Relaxed structures from a DFT study of an O vacancy holding one H in amorphous In-Hf-Zn oxide (In:Hf:Zn = 3:1:2)

They can include metastable forms and reference structures, such as a clean host or a free molecule. Learned potentials proposed many of the starting structures, and made any amorphous part.

A periodic cell (HHf10In30O84Zn20, charge +1), relaxed in r2SCAN:
145
Lattice="12.2729 0 0 0 12.2729 0 0 0 12.2729" pbc="T T T"
O 8.426 4.424 0.12
Hf 8.709 10.576 0.195
O 6.451 2.488 0.377
Zn 8.239 1.699 0.632
In 1.932 0.59 0.833
In 6.461 4.765 0.837
O 12.155 9.987 0.838
Zn 10.154 6.906 0.895
O 3.219 2.331 0.993
O 2.378 7.853 0.953
Zn 2.891 4.46 1.078
Zn 1.846 9.699 1.138
O 9.523 8.729 1.226
O 10.541 2.571 1.291
O 6.187 6.764 1.265
Zn 4.346 7.464 1.413
O 5.061 9.309 1.464
O 5.185 0.094 1.627
O 9.829 11.644 1.646
Zn 9.242 4.027 1.942
O 4.688 4.278 1.854
O 10.751 5.361 1.92
In 7.503 8.269 1.858
In 5.133 2.166 2.001
In 12.228 3.703 1.967
O 7.47 10.606 1.976
Zn 11.117 0.805 2.071
O 2.386 11.234 2.095
O 0.668 1.493 2.185
O 1.568 4.914 2.408
In 10.956 9.667 2.509
O 8.045 1.583 2.569
In 1.473 6.975 2.747
Hf 5.533 10.741 2.732
O 7.417 4.401 2.869
O 3.604 6.703 3.06
O 11.771 7.802 3.109
O 8.755 6.978 3.221
Hf 8.552 12.057 3.337
Zn 4.152 4.88 3.587
Zn 1.605 2.024 3.755
O 6.387 8.424 3.793
In 10.6 6.079 3.911
O 10.469 0.543 3.969
O 5.708 2.348 3.996
O 9.44 10.165 3.999
O 0.058 3.254 4.114
In 2.063 10.761 4.132
In 7.158 6.236 4.213
O 12.247 10.25 4.226
Hf 7.688 2.897 4.313
O 3.076 3.382 4.298
O 9.587 3.818 4.282
O 2.001 8.54 4.256
O 4.195 10.271 4.283
O 6.888 11.307 4.313
In 4.218 8.039 4.493
O 2.503 0.631 4.736
O 0.496 6.179 4.709
O 5.284 5.816 4.886
O 8.262 1.143 5.229
In 10.818 2.292 5.212
In 7.795 9.347 5.183
In 4.2 1.895 5.331
In 1.475 4.481 5.255
Hf 0.162 8.241 5.339
In 10.778 11.183 5.45
O 10.592 7.24 5.686
O 7.235 3.943 6.08
O 7.619 7.392 6.142
O 5.106 0.313 6.324
O 11.724 0.556 6.415
O 2.093 10.82 6.444
O 1.214 2.779 6.491
O 4.22 8.335 6.535
In 4.271 10.525 6.482
In 7.224 12.011 6.453
O 8.964 10.683 6.566
In 1.522 0.62 6.662
In 5.279 4.744 6.666
O 2.993 5.18 6.699
O 6.351 9.995 6.718
O 11.55 9.703 6.805
O 1.207 7.848 6.966
O 10.243 2.842 7.208
O 4.522 2.896 7.259
In 9.316 6.952 7.26
Zn 6.096 8.05 7.457
Zn 8.454 3.656 7.579
In 2.997 7.074 7.747
In 2.41 3.54 8.019
O 5.38 6.255 8.004
Zn 10.979 1.207 8.116
In 1.049 9.678 8.086
O 2.668 1.288 8.266
In 4.801 0.964 8.374
Zn 11.251 4.079 8.361
O 9.509 5.243 8.382
In 10.066 10.162 8.402
O 4.254 11.164 8.491
O 6.858 0.033 8.553
O 0.695 4.768 8.632
O 9.814 12.166 8.808
O 9.345 8.252 8.882
O 2.624 8.755 9.244
Zn 6.015 10.491 9.162
O 6.28 8.61 9.346
O 8.024 3.113 9.466
O 1.05 11.392 9.451
O 12.021 1.928 9.564
O 11.76 9.368 9.575
O 3.148 6.28 9.67
Zn 1.452 1.051 9.82
In 8.3 0.806 9.866
O 2.349 3.354 10.09
In 5.241 6.195 10.079
Zn 11.025 7.713 10.171
In 3.072 10.801 10.184
O 5.325 1.527 10.339
O 7.325 6.064 10.301
Zn 7.906 7.958 10.282
O 10.959 4.173 10.553
Hf 9.022 4.975 10.556
Zn 6.547 3.077 10.662
Hf 0.901 4.77 10.675
O 0.441 6.842 10.673
O 5.018 10.749 11.005
Hf 2.232 7.561 11.068
O 10.109 10.59 11.103
O 2.806 0.52 11.2
O 5.195 4.38 11.196
Hf 12.114 10.709 11.215
In 3.799 2.602 11.274
O 9.821 6.726 11.268
O 9.39 1.721 11.369
Hf 11.3 2.222 11.445
O 1.786 9.689 11.438
H 4.568 7.675 11.461
O 7.593 12.09 11.681
Zn 5.53 9.082 11.76
Zn 5.649 0.053 11.917
O 12.259 0.392 11.906
O 2.315 5.574 11.915
O 7.473 9.008 11.922
O 0.552 3.397 12.188

A periodic cell (HHf10In30O84Zn20, charge +1), relaxed in HSE06:
145
Lattice="12.2729 0 0 0 12.2729 0 0 0 12.2729" pbc="T T T"
O 8.428 4.448 0.141
Hf 8.718 10.567 0.212
O 6.457 2.491 0.383
Zn 8.23 1.676 0.634
In 1.92 0.599 0.835
O 12.148 9.987 0.839
In 6.465 4.762 0.85
Zn 10.138 6.892 0.856
O 3.226 2.327 0.968
O 2.379 7.849 0.957
Zn 2.883 4.463 1.064
Zn 1.836 9.699 1.134
O 9.522 8.717 1.247
O 10.546 2.581 1.295
O 6.207 6.758 1.282
Zn 4.36 7.467 1.421
O 5.075 9.308 1.468
O 5.19 0.089 1.626
O 9.832 11.643 1.665
O 4.684 4.275 1.841
O 10.743 5.378 1.942
In 7.504 8.268 1.869
In 5.127 2.161 1.979
In 12.22 3.715 1.971
Zn 9.239 4.027 1.991
O 7.476 10.594 1.984
Zn 11.112 0.825 2.095
O 2.358 11.245 2.095
O 0.674 1.516 2.188
O 1.553 4.933 2.376
In 10.959 9.678 2.509
O 8.041 1.564 2.573
Hf 5.542 10.74 2.735
In 1.497 6.978 2.754
O 7.396 4.406 2.896
O 3.618 6.717 3.079
O 11.801 7.833 3.115
O 8.746 6.984 3.247
Hf 8.554 12.05 3.355
Zn 4.171 4.879 3.58
Zn 1.605 2.053 3.763
O 6.386 8.419 3.802
In 10.62 6.169 3.883
O 10.462 0.546 3.99
O 5.679 2.325 3.97
O 9.451 10.16 4.006
O 0.054 3.278 4.12
In 2.069 10.777 4.13
In 7.149 6.238 4.214
O 2.013 8.561 4.25
O 12.256 10.265 4.227
Hf 7.666 2.872 4.319
O 3.071 3.406 4.314
O 9.557 3.737 4.257
O 4.194 10.277 4.282
O 6.888 11.284 4.311
In 4.219 8.058 4.497
O 2.501 0.646 4.738
O 0.532 6.198 4.697
O 5.297 5.797 4.897
O 8.223 1.113 5.227
In 10.822 2.3 5.208
In 7.791 9.353 5.183
In 4.196 1.897 5.324
In 1.476 4.495 5.269
Hf 0.189 8.257 5.335
In 10.786 11.186 5.448
O 10.626 7.226 5.697
O 7.217 3.905 6.092
O 7.642 7.403 6.136
O 5.097 0.316 6.327
O 11.736 0.554 6.412
O 2.101 10.832 6.439
O 1.222 2.787 6.481
O 4.226 8.334 6.533
In 4.27 10.529 6.485
In 7.213 12 6.46
O 8.967 10.684 6.555
In 1.526 0.627 6.652
In 5.274 4.734 6.67
O 2.983 5.187 6.725
O 6.344 10.002 6.707
O 11.562 9.714 6.799
O 1.224 7.869 6.966
O 10.243 2.832 7.199
O 4.506 2.893 7.242
In 9.327 6.944 7.246
Zn 6.106 8.042 7.458
Zn 8.451 3.642 7.586
In 2.999 7.088 7.745
In 2.397 3.538 8.015
O 5.408 6.232 8.003
Zn 10.974 1.196 8.111
In 1.049 9.687 8.089
O 2.656 1.29 8.258
In 4.789 0.964 8.364
Zn 11.23 4.071 8.378
O 9.494 5.245 8.373
In 10.072 10.152 8.376
O 4.246 11.172 8.491
O 6.86 0.048 8.551
O 0.684 4.753 8.636
O 9.813 12.144 8.808
O 9.361 8.247 8.853
O 2.612 8.77 9.242
Zn 6.003 10.499 9.162
O 6.308 8.626 9.332
O 8.023 3.115 9.484
O 1.056 11.383 9.454
O 12.007 1.915 9.575
O 11.75 9.384 9.568
O 3.183 6.321 9.662
Zn 1.443 1.041 9.816
In 8.312 0.775 9.874
O 2.354 3.366 10.08
In 5.247 6.161 10.07
Zn 11.037 7.705 10.141
In 3.066 10.8 10.185
O 5.303 1.523 10.327
O 7.318 6.061 10.312
Zn 7.914 7.952 10.272
O 10.941 4.162 10.548
Hf 9.004 4.959 10.557
Zn 6.536 3.056 10.67
Hf 0.893 4.768 10.671
O 0.449 6.838 10.66
O 5.004 10.739 11
Hf 2.237 7.562 11.065
O 10.115 10.591 11.127
O 2.791 0.514 11.206
O 5.191 4.368 11.196
O 9.821 6.72 11.239
Hf 12.114 10.71 11.216
In 3.786 2.592 11.255
O 9.385 1.708 11.369
O 1.783 9.688 11.438
Hf 11.291 2.221 11.454
H 4.576 7.66 11.467
O 7.596 12.077 11.683
Zn 5.55 9.085 11.762
Zn 5.647 0.035 11.915
O 12.261 0.394 11.913
O 2.32 5.576 11.886
O 7.491 9.004 11.927
O 0.535 3.413 12.188

A periodic cell (HHf10In30O84Zn20, charge -1), relaxed in r2SCAN:
145
Lattice="12.2729 0 0 0 12.2729 0 0 0 12.2729" pbc="T T T"
Hf 8.692 10.6 0.146
O 8.438 4.386 0.234
O 6.33 2.685 0.257
Zn 8.218 2.176 0.618
In 1.903 0.595 0.842
In 6.455 4.882 0.944
Zn 10.204 6.927 0.862
O 12.184 10.058 0.855
O 3.251 2.282 0.972
Zn 3.148 4.721 0.981
O 2.313 7.866 0.953
Zn 1.876 9.709 1.129
O 9.592 8.74 1.221
O 10.573 2.652 1.313
Zn 4.505 7.338 1.298
O 5.083 9.251 1.49
O 5.259 0.084 1.616
O 9.824 11.676 1.601
In 0.057 3.772 1.922
O 6.453 6.728 1.935
In 7.612 8.407 1.94
Zn 11.098 0.86 2.034
In 5.162 2.147 1.984
O 4.737 4.197 2.035
O 10.79 5.438 1.968
O 7.498 10.64 1.951
Zn 9.328 4.07 2.122
O 2.409 11.252 2.082
O 0.665 1.527 2.185
O 1.703 4.937 2.369
O 8.008 1.66 2.512
In 10.977 9.728 2.507
In 1.513 6.998 2.743
Hf 5.549 10.704 2.755
O 7.469 4.399 2.934
O 3.662 6.762 3.028
O 11.8 7.877 3.157
Hf 8.545 12.13 3.271
O 8.806 7.178 3.481
Zn 1.602 2.086 3.746
Zn 4.067 4.928 3.652
O 6.364 8.659 3.837
O 10.476 0.582 3.928
O 5.721 2.304 4.013
In 10.618 6.184 3.952
In 7.048 6.296 4.005
O 9.433 10.228 3.984
O 0.06 3.317 4.1
In 2.065 10.808 4.125
O 12.259 10.314 4.225
O 9.585 3.816 4.301
O 2.021 8.583 4.253
O 4.173 10.34 4.285
O 6.889 11.419 4.255
Hf 7.651 2.92 4.378
O 3.035 3.415 4.362
In 4.229 8.097 4.481
O 2.469 0.671 4.728
O 0.537 6.217 4.682
O 5.277 5.845 4.928
O 8.307 1.165 5.207
In 10.821 2.316 5.198
In 7.837 9.341 5.218
In 4.184 1.936 5.328
In 1.442 4.514 5.318
Hf 0.191 8.28 5.349
In 10.761 11.214 5.434
O 10.67 7.212 5.797
O 7.184 3.879 6.161
O 7.574 7.433 6.21
O 5.065 0.341 6.3
O 11.701 0.581 6.405
O 2.087 10.852 6.446
In 7.201 12.043 6.39
O 1.165 2.796 6.518
O 4.245 8.363 6.537
In 4.273 10.543 6.489
O 6.351 10.069 6.645
O 8.974 10.712 6.574
In 1.506 0.643 6.657
In 5.288 4.818 6.734
O 2.979 5.209 6.736
O 11.549 9.727 6.783
O 1.262 7.866 6.944
O 10.192 2.833 7.21
O 4.496 2.935 7.25
In 9.269 6.928 7.272
Zn 6.106 8.105 7.526
Zn 8.403 3.623 7.651
In 3.052 7.104 7.81
In 2.393 3.566 8.037
Zn 10.916 1.193 8.102
O 5.297 6.319 8.121
In 1.034 9.677 8.077
In 4.786 1 8.337
O 2.644 1.317 8.27
Zn 11.186 4.073 8.371
O 9.433 5.222 8.421
In 10.031 10.158 8.415
O 6.859 0.164 8.466
O 4.265 11.194 8.489
O 0.636 4.765 8.588
O 9.369 8.217 8.903
O 9.784 12.166 8.866
O 2.607 8.764 9.223
Zn 6.074 10.662 9.218
O 6.494 8.845 9.269
O 1.044 11.392 9.425
O 11.963 1.926 9.55
O 7.929 3.106 9.537
O 11.745 9.392 9.549
O 3.038 6.216 9.714
Zn 1.381 1.032 9.782
In 8.251 0.888 9.868
O 2.295 3.369 10.105
Zn 10.974 7.707 10.12
In 5.076 5.587 10.156
In 3.083 10.762 10.167
O 5.306 1.407 10.347
Zn 7.813 7.91 10.311
O 7.259 6.028 10.379
Zn 6.19 3.208 10.464
O 10.904 4.169 10.547
Hf 0.817 4.799 10.643
Hf 8.94 4.956 10.611
O 0.375 6.879 10.601
O 5.001 10.809 11.009
Hf 2.21 7.553 11.098
O 10.125 10.524 11.108
O 2.711 0.488 11.177
In 3.701 2.435 11.232
Hf 12.119 10.711 11.204
O 9.783 6.699 11.28
H 4.291 8.118 11.286
O 9.354 1.72 11.425
Hf 11.268 2.224 11.442
O 1.751 9.702 11.419
O 7.566 11.963 11.495
Zn 5.489 9.116 11.744
Zn 5.693 0.055 11.939
O 12.222 0.402 11.9
O 2.072 5.611 11.961
O 7.444 8.965 12
O 0.516 3.382 12.149
O 4.817 5.853 12.252

A periodic cell (HHf10In30O84Zn20, charge -1), relaxed in HSE06:
145
Lattice="12.2729 0 0 0 12.2729 0 0 0 12.2729" pbc="T T T"
O 8.424 4.387 0.234
Hf 8.698 10.601 0.158
O 6.325 2.675 0.258
Zn 8.216 2.183 0.617
In 1.888 0.597 0.849
Zn 10.182 6.92 0.848
In 6.45 4.876 0.945
O 12.171 10.051 0.853
O 3.256 2.26 0.953
Zn 3.141 4.738 0.977
O 2.314 7.862 0.962
Zn 1.855 9.706 1.127
O 9.583 8.733 1.248
O 10.574 2.662 1.316
Zn 4.512 7.34 1.304
O 5.111 9.247 1.498
O 5.259 0.078 1.615
O 9.831 11.672 1.622
In 0.047 3.781 1.926
O 6.478 6.723 1.932
In 7.601 8.416 1.946
In 5.152 2.142 1.964
O 4.727 4.191 2.017
O 10.773 5.449 1.997
O 7.503 10.638 1.957
Zn 11.09 0.879 2.06
O 2.373 11.257 2.085
O 0.667 1.55 2.188
Zn 9.324 4.064 2.166
O 1.681 4.955 2.344
O 8.014 1.645 2.516
In 10.975 9.741 2.508
In 1.537 7.003 2.753
Hf 5.559 10.709 2.759
O 7.452 4.392 2.946
O 3.676 6.769 3.049
O 11.826 7.904 3.157
Hf 8.546 12.122 3.288
O 8.795 7.181 3.503
Zn 4.097 4.923 3.65
Zn 1.601 2.111 3.755
O 6.364 8.65 3.848
In 10.638 6.272 3.929
O 10.47 0.582 3.953
O 5.691 2.282 3.985
In 7.045 6.287 3.985
O 9.441 10.224 3.994
O 0.053 3.338 4.109
In 2.069 10.82 4.126
O 2.034 8.6 4.249
O 12.266 10.324 4.228
O 9.551 3.73 4.291
O 4.171 10.345 4.283
O 6.889 11.394 4.256
Hf 7.632 2.89 4.378
O 3.033 3.435 4.372
In 4.236 8.117 4.481
O 2.467 0.684 4.729
O 0.567 6.235 4.675
O 5.305 5.82 4.934
O 8.268 1.133 5.207
In 10.83 2.316 5.199
In 7.829 9.348 5.223
In 4.18 1.939 5.321
In 1.445 4.528 5.325
Hf 0.221 8.294 5.35
In 10.767 11.211 5.436
O 10.7 7.206 5.802
O 7.167 3.843 6.168
O 7.603 7.463 6.23
O 5.056 0.346 6.301
O 11.715 0.575 6.404
O 2.094 10.863 6.44
In 7.19 12.035 6.401
O 1.179 2.803 6.505
O 4.25 8.367 6.53
In 4.271 10.547 6.491
In 1.512 0.648 6.647
O 6.343 10.082 6.643
O 8.978 10.709 6.568
In 5.287 4.805 6.737
O 2.969 5.213 6.751
O 11.563 9.734 6.783
O 1.282 7.884 6.947
O 10.201 2.821 7.201
O 4.48 2.931 7.234
In 9.29 6.93 7.264
Zn 6.118 8.094 7.53
Zn 8.408 3.612 7.644
In 3.067 7.113 7.807
In 2.385 3.565 8.032
Zn 10.915 1.18 8.099
O 5.301 6.302 8.111
In 1.036 9.68 8.083
In 4.773 0.999 8.327
O 2.632 1.319 8.263
Zn 11.172 4.064 8.384
O 9.428 5.224 8.404
In 10.039 10.15 8.395
O 6.854 0.176 8.469
O 4.252 11.202 8.486
O 0.63 4.749 8.592
O 9.386 8.217 8.885
O 9.778 12.148 8.859
O 2.605 8.778 9.22
Zn 6.058 10.666 9.213
O 6.5 8.854 9.265
O 1.05 11.378 9.427
O 7.942 3.087 9.536
O 11.738 9.405 9.546
O 11.953 1.908 9.561
O 3.071 6.255 9.708
Zn 1.371 1.015 9.775
In 8.263 0.868 9.87
O 2.304 3.386 10.097
Zn 10.982 7.704 10.11
In 5.073 5.574 10.154
In 3.077 10.759 10.167
O 5.272 1.418 10.333
Zn 7.811 7.909 10.302
O 7.263 6.024 10.363
Zn 6.198 3.194 10.458
O 10.892 4.155 10.536
Hf 0.813 4.8 10.637
Hf 8.929 4.948 10.605
O 0.383 6.874 10.593
O 4.987 10.815 11.002
Hf 2.219 7.556 11.095
O 10.131 10.524 11.129
O 2.688 0.477 11.185
In 3.67 2.412 11.218
Hf 12.12 10.712 11.206
O 9.79 6.684 11.27
H 4.285 8.124 11.311
O 9.355 1.705 11.426
Hf 11.263 2.224 11.45
O 1.748 9.701 11.42
O 7.569 11.954 11.49
Zn 5.504 9.138 11.749
Zn 5.696 0.055 11.93
O 12.223 0.404 11.909
O 2.087 5.615 11.932
O 7.459 8.968 12.003
O 0.498 3.404 12.151
O 4.842 5.865 12.248

A periodic cell (HHf10In30O84Zn20, charge +1), relaxed in r2SCAN:
145
Lattice="12.2729 0 0 0 12.2729 0 0 0 12.2729" pbc="T T T"
O 8.413 4.384 0.123
Hf 8.648 10.478 0.082
O 6.491 2.459 0.388
Zn 8.393 2.069 0.692
In 1.884 0.59 0.815
In 6.427 4.739 0.849
Zn 10.205 6.886 0.764
O 12.16 9.984 0.816
O 3.205 2.301 1.007
O 2.339 7.857 0.968
Zn 2.88 4.415 1.149
Zn 1.86 9.713 1.138
O 6.153 6.75 1.221
O 9.504 8.64 1.231
O 10.46 2.599 1.28
Zn 4.297 7.405 1.4
O 4.933 9.29 1.444
O 9.811 11.613 1.504
O 5.228 0.046 1.607
In 12.181 3.711 1.94
O 4.685 4.227 1.902
O 10.739 5.424 1.913
In 7.521 8.152 1.927
O 7.464 10.565 1.878
Zn 11.074 0.805 2.01
In 5.139 2.106 1.991
Zn 9.222 4.169 2.053
O 2.349 11.263 2.086
O 0.609 1.519 2.153
O 1.517 4.907 2.43
In 10.956 9.653 2.458
O 8.042 1.596 2.623
Hf 5.535 10.655 2.735
In 1.468 6.973 2.762
O 7.379 4.417 2.869
O 3.591 6.689 3.071
O 11.78 7.831 3.122
Hf 8.55 11.969 3.134
O 8.674 6.981 3.411
Zn 4.206 4.897 3.631
Zn 1.56 2.037 3.733
O 6.341 8.654 3.708
O 10.363 0.534 3.916
In 10.612 6.162 3.912
O 9.434 10.155 3.932
O 5.69 2.341 4.002
O 0.005 3.25 4.103
In 2.06 10.787 4.122
O 9.539 3.857 4.244
O 12.239 10.282 4.192
O 6.934 11.421 4.234
Hf 7.658 2.832 4.286
O 3.059 3.41 4.284
O 2 8.559 4.25
O 4.174 10.309 4.279
In 7.275 5.97 4.487
In 4.23 8.056 4.482
O 2.476 0.66 4.709
O 0.472 6.2 4.723
O 5.265 5.928 4.941
In 7.812 9.337 5.133
In 10.734 2.296 5.181
In 1.447 4.487 5.227
In 4.163 1.945 5.341
Hf 0.171 8.288 5.341
In 10.755 11.202 5.4
O 8.259 1.393 5.525
O 10.585 7.31 5.698
O 7.23 4.219 6
O 7.593 7.415 6.185
O 5.083 0.35 6.301
O 11.7 0.591 6.345
O 2.103 10.854 6.445
In 7.226 12.034 6.387
O 1.227 2.799 6.475
O 4.185 8.371 6.531
In 4.278 10.565 6.488
O 8.971 10.686 6.522
In 1.499 0.648 6.633
O 6.349 10.024 6.577
O 2.971 5.197 6.692
In 5.213 4.885 6.773
O 11.576 9.756 6.776
O 1.211 7.878 6.966
O 10.238 2.874 7.193
O 4.561 2.962 7.263
In 9.324 6.981 7.27
Zn 6.04 8.082 7.333
Zn 8.445 3.677 7.497
In 2.97 7.068 7.793
In 2.39 3.566 8.019
Zn 10.966 1.222 8.062
In 1.088 9.699 8.072
O 2.676 1.307 8.222
O 5.191 6.398 8.176
In 4.806 1.017 8.342
O 9.473 5.251 8.349
Zn 11.222 4.09 8.377
In 10.095 10.162 8.371
O 6.885 0.131 8.474
O 4.313 11.192 8.517
O 0.665 4.766 8.63
O 9.87 12.153 8.819
O 9.364 8.267 8.882
O 6.532 8.851 9.14
O 2.668 8.732 9.267
Zn 6.108 10.762 9.328
O 8.002 3.118 9.435
O 1.084 11.388 9.44
O 12.027 1.899 9.525
O 11.81 9.351 9.531
O 2.793 6.139 9.674
H 5.768 8.515 9.651
In 8.329 0.823 9.822
Zn 1.476 1.048 9.79
O 2.347 3.293 10.088
Zn 11.038 7.716 10.142
O 7.272 6.02 10.221
In 3.102 10.784 10.19
O 5.327 1.474 10.345
In 5.061 6.279 10.371
Zn 8.016 7.832 10.361
O 10.883 4.136 10.493
Hf 8.944 4.92 10.494
Zn 6.516 3.044 10.644
Hf 1.01 4.824 10.654
O 0.374 6.846 10.845
O 5.024 10.607 11.041
Hf 2.198 7.572 11.098
O 10.127 10.44 11.072
O 2.805 0.496 11.199
O 5.16 4.32 11.216
O 9.756 6.721 11.18
Hf 12.116 10.7 11.19
In 3.794 2.545 11.285
O 9.391 1.657 11.371
Hf 11.297 2.248 11.372
O 1.777 9.694 11.432
O 7.538 11.832 11.363
Zn 5.429 8.852 11.824
O 12.241 0.392 11.882
O 7.425 8.888 11.903
Zn 5.69 12.22 11.944
O 2.388 5.57 11.986
O 0.511 3.447 12.155

A periodic cell (HHf10In30O84Zn20, charge +1), relaxed in HSE06:
145
Lattice="12.2729 0 0 0 12.2729 0 0 0 12.2729" pbc="T T T"
O 8.399 4.381 0.128
Hf 8.658 10.47 0.097
O 6.482 2.451 0.386
Zn 8.388 2.075 0.68
Zn 10.19 6.872 0.744
In 1.879 0.601 0.813
O 12.152 9.972 0.811
In 6.428 4.738 0.861
O 3.215 2.3 0.985
O 2.345 7.86 0.976
Zn 2.883 4.421 1.141
Zn 1.847 9.715 1.137
O 6.176 6.751 1.225
O 10.467 2.608 1.277
O 9.495 8.622 1.263
Zn 4.314 7.411 1.414
O 4.951 9.292 1.45
O 9.83 11.599 1.532
O 5.227 0.04 1.616
In 12.179 3.728 1.93
O 4.687 4.225 1.897
O 10.726 5.433 1.939
O 7.474 10.565 1.886
Zn 11.072 0.829 2.031
In 5.135 2.102 1.974
In 7.525 8.14 1.958
O 0.618 1.549 2.145
Zn 9.222 4.16 2.099
O 2.312 11.276 2.087
O 1.506 4.926 2.4
In 10.96 9.664 2.456
O 8.047 1.576 2.62
Hf 5.551 10.653 2.746
In 1.49 6.979 2.766
O 7.367 4.408 2.887
O 3.603 6.702 3.089
O 11.806 7.859 3.12
Hf 8.56 11.956 3.147
O 8.662 6.957 3.442
Zn 4.226 4.9 3.628
Zn 1.567 2.067 3.73
O 6.347 8.667 3.716
O 10.36 0.538 3.939
In 10.629 6.241 3.89
O 9.444 10.144 3.941
O 5.667 2.319 3.977
O 0.004 3.273 4.098
In 2.066 10.799 4.119
O 9.513 3.776 4.239
O 2.01 8.576 4.245
O 12.247 10.293 4.196
O 6.943 11.407 4.239
Hf 7.646 2.797 4.287
O 3.058 3.432 4.299
O 4.173 10.31 4.279
In 7.285 5.933 4.519
In 4.232 8.07 4.487
O 2.473 0.675 4.707
O 0.499 6.216 4.709
O 5.278 5.924 4.953
In 7.807 9.347 5.143
In 10.756 2.303 5.181
In 1.445 4.499 5.233
In 4.163 1.943 5.33
Hf 0.197 8.302 5.339
In 10.761 11.199 5.402
O 8.207 1.372 5.542
O 10.617 7.301 5.709
O 7.22 4.212 6
O 7.612 7.423 6.187
O 5.07 0.35 6.305
O 11.709 0.586 6.343
O 2.107 10.863 6.437
In 7.214 12.024 6.403
O 1.223 2.805 6.458
O 4.191 8.371 6.527
In 4.273 10.566 6.489
O 8.974 10.681 6.515
In 1.501 0.652 6.617
O 6.341 10.033 6.577
O 2.955 5.198 6.708
In 5.188 4.879 6.771
O 11.588 9.765 6.776
O 1.231 7.899 6.966
O 10.241 2.862 7.182
O 4.547 2.958 7.238
In 9.338 6.98 7.262
Zn 6.043 8.064 7.328
Zn 8.447 3.667 7.496
In 2.972 7.073 7.798
In 2.369 3.559 8.008
Zn 10.957 1.208 8.06
In 1.091 9.704 8.078
O 2.661 1.311 8.206
O 5.176 6.38 8.175
In 4.789 1.016 8.331
O 9.459 5.254 8.336
Zn 11.204 4.079 8.396
In 10.104 10.155 8.354
O 6.879 0.128 8.484
O 4.294 11.199 8.511
O 0.656 4.75 8.633
O 9.855 12.135 8.811
O 9.374 8.269 8.861
O 6.517 8.843 9.132
O 2.667 8.742 9.269
Zn 6.085 10.755 9.309
O 7.994 3.112 9.442
O 1.094 11.376 9.442
O 12.019 1.883 9.53
O 11.805 9.361 9.527
H 5.755 8.502 9.628
O 2.774 6.154 9.666
In 8.331 0.795 9.832
Zn 1.471 1.036 9.785
O 2.368 3.304 10.074
Zn 11.049 7.71 10.134
O 7.263 6.019 10.213
In 3.099 10.787 10.193
O 5.306 1.486 10.318
Zn 8.017 7.826 10.347
In 5.059 6.269 10.375
O 10.841 4.108 10.476
Hf 8.923 4.909 10.487
Zn 6.501 3.041 10.643
Hf 1.044 4.839 10.641
O 0.383 6.847 10.854
O 5.019 10.615 11.03
Hf 2.208 7.58 11.101
O 10.135 10.44 11.093
O 2.797 0.495 11.202
O 5.158 4.322 11.225
O 9.756 6.71 11.163
Hf 12.119 10.702 11.193
In 3.791 2.54 11.271
O 9.394 1.641 11.366
Hf 11.291 2.255 11.371
O 1.782 9.699 11.434
O 7.549 11.833 11.387
Zn 5.462 8.88 11.832
O 12.251 0.395 11.885
O 7.449 8.894 11.891
O 2.418 5.582 11.97
Zn 5.699 12.206 11.955
O 0.495 3.481 12.139
